Simulation summary

Crystal, Symmetry, System, Method, Remark, Total EPC strength λ, Mean free path l_e of conduction electrons at 300 K [nm]
LaYPtRh, Amm2, -, r²SCAN, -, 0.311, 8.408
B2 ZrZn, -, -, r²SCAN, doubtful, 0.081, 20.64
Zr6GaSi, Pm-3, -, PBEsol, doubtful, 0.971, 1.298
CoGaGe, F-43m, -, r²SCAN, -, 0.849, 3.704
MgScAu2, Fm-3m, -, PBEsol, -, 0.433, 7.554
TaNb2CN2, Cm, -, r²SCAN, -, 0.356, 5.341
W5Ru, Cmmm, -, r²SCAN, -, 0.841, 3.966
NbWMo4, Cmmm, -, r²SCAN, -, 0.289, 16.17
TaNbMo2P4, Amm2, -, r²SCAN, -, 0.282, 7.730
Ta3TiC4, Pmmm, -, r²SCAN, -, 0.693, 4.845
Sr2CdSi, Amm2, on the lattice of Sr2InSi, PBEsol, doubtful, 0.373, 3.199
CuIrNi2Al4, Pmm2, -, r²SCAN, -, 0.276, 15.66